Computed values

clean (110)-oriented In₀.₅Ga₀.₅As surface, F atom (in F2N; bonded to N; one of 2 alike) of reacted NF3 (split into F2N (on As) and F (on Ga and In)), adsorption density 0.69 nm⁻² by r2SCAN on r2SCAN+rVV10 geometries (remark: the alloy is an ordered stand-in; other products may be lower; less sure, as electrons probably drifted into a level that the hole pulls down) => Bader charge of F (with the core hole, counting its charge) 0.16 e, adsorbate's gain of Bader electrons with the core hole (which overstates the charge transfer) 0.48
Si(111) surface with each topmost Si atom capped by a single CH₃, etch step (*Si)3Si(CH3) + HF(g) + HF(g) → (*Si)3SiF + CH4(g) + HF(g) (HF replacing CH3, with a second HF as the proton's relay), supercell cross-section 1.15 nm² by transition-state theory on r2SCAN+rVV10 (remark: this method missed its lab check on barriers; a lower path may exist) => log10 of the rate constant of crossing the barrier in s⁻¹ (from the adsorbed state, 25 °C) -20.5, log10 of the rate constant of crossing the barrier in s⁻¹ (from the adsorbed state, 250 °C) -7.0, log10 of the rate constant of crossing the barrier in s⁻¹ (from the adsorbed state, 600 °C) 0.2
CHCCH(CH)O adsorbed on the Rh(100) surface by rev-vdW-DF2 => shortest bond from adsorbate C to surface Rh 2.01 Å, shortest bond from adsorbate O to surface Rh 2.09 Å, longest C-H bond length within the adsorbate 1.11 Å, longest C-C bond length within the adsorbate 1.53 Å, C-O bond length within the adsorbate 1.45 Å
stibnite Sb2S3 [Pnma], Sn on S's site, on the 4c site with 3 Sb neighbours at a mean 2.75 Å by HSE (remark: a charge may not be stable; a further charge may be stable) => highest stable charge 6 e
polar orthorhombic (Pca21) Hf0.5Zr0.5O2 with N on 3.12% of the anion sites and compensating vacancies on 1.56% of the O sites, clamped to the polar phase's (111) plane at +2% biaxial strain, in its own lowest orientation, one quasi-random Hf16Zr16O61N2 cell by r2SCAN+rVV10 => volume per cation site 34.41 Å³, mean in-plane stress (positive if tensile) 6.9 GPa
AlN, Zr-for-Al substitution adjacent to a N vacancy, charge +1, spin 1/2, about Cs symmetry, nucleus: N with 4 Al at 1.88 to 1.89 Å, 3.7 Å from the atom with the most spin, mean of 2 alike by r2SCAN on HSE06 geometries => quadrupole coupling eQVzz/h of ¹⁴N 0.21 MHz, net spin on the atom (in its Voronoi cell) 0.032 electrons
4H-SiC [P6₃mc, no. 186], vanadium-for-Si substitution adjacent to a Si vacancy, 4H polytype, charge -2, spin 1/2, on the hexagonal site of Si and the quasi-cubic site of Si, about C1 symmetry, nucleus: V with 4 C at 1.77 to 2.08 Å, part of the defect, 4.38 Å from the atom with the most spin by DD-PBE0 on HSE06 geometries (remark: transition-metal guests' couplings missed their lab check; the ground state is unsure; the orbital term is left out, and may be large) => isotropic ⁵¹V hyperfine coupling a 1.11 MHz, axial ⁵¹V hyperfine coupling b (A∥ = a + 2b) 3.09 MHz
orthorhombic Hf0.5Zr0.5O2 between W(001) electrodes, W atom (bonded to 1 N at 1.90 Å and 9 W at 2.66 to 3.40 Å; bonded to the added N; in the electrode's outer plane that the polarization points away from) at N on O's site (1.8 Å into the orthorhombic Hf0.5Zr0.5O2 from the electrode's outer plane that the polarization points away from) in a stack by PBEsol ΔSCF on r2SCAN geometries (remark: atoms' shifts narrowly missed their lab check; one small model of the interface) => core-level W 4f7/2 binding energy (from the Fermi level, calibrated to one measured line) 30.99 eV, core-level W 4f binding-energy shift (relative to the mean line inside the electrode without the defect) -0.04 eV, initial-state part of the W 4f shift (relative to the mean line inside the electrode without the defect) 0.07 eV, final-state (screening) part of the W 4f shift (relative to the mean line inside the electrode without the defect) -0.11 eV
gaseous RuF3, name: ruthenium trifluoride by G0W0@ωB97X-D3(BJ)//ωB97X-D3(BJ) (remark: not checked against measurements) => binding energy of occupied level 13 (counted from the highest, with levels of like energy grouped) 17.2 eV, binding energy of occupied level 14 (counted from the highest, with levels of like energy grouped) 17.3 eV, binding energy of occupied level 15 (counted from the highest, with levels of like energy grouped) 17.8 eV, binding energy of occupied level 16 (counted from the highest, with levels of like energy grouped) 35.5 eV, binding energy of occupied level 17 (counted from the highest, with levels of like energy grouped) 36.3 eV
(100)-oriented NiO with a clean surface, etch step NF3(g) → F (on 1 Ni) + NF2 (on 1 Ni) (NF3 breaking its N-F bond), 1.38 nm^2 surface supercell by transition-state theory on RPBE//r2SCAN+rVV10 (remark: not checked against measurements; a spin crossing wasn't calculated; no Hubbard U) => log10 of the rate of crossing the barrier in s⁻¹ (from the gas at 1 Torr, per free site, 25 °C) -5.9, log10 of the rate of crossing the barrier in s⁻¹ (from the gas at 1 Torr, per free site, 250 °C) -2.5, log10 of the rate of crossing the barrier in s⁻¹ (from the gas at 1 Torr, per free site, 600 °C) -0.5
WSi₂ [I4/mmm, no. 139], Ga diffusion via vacancies, substituting for Si, as a complex with a vacant Si site by r²SCAN => Bader charge of Ga (at the transition state) 0.13 e, magnetic moment of Ga (at the transition state) 0 μB, relaxation volume (at the transition state) 1.9 Å³, shortest Ga-Si distance (at the transition state) 2.56 Å, shortest Ga-W distance (at the transition state) 2.64 Å
Si-Si bond rupture of SiH(OH)-Si under attack by water (with help from H₃PO₄) in aqueous solution, on an edge of a ten-atom cage of silicon with H caps, as on a (100) face (cluster model), 3 added explicit waters, c(etchant) = 1 mol/L, direct no-adduct path instead of the lowest path located by r2SCAN-D4/SMD//B3LYP-D4 (remark: this method missed its lab check) => Gibbs energy barrier at 25 °C (largest rise from the reactants or any minimum reached first) 96.3 kJ/mol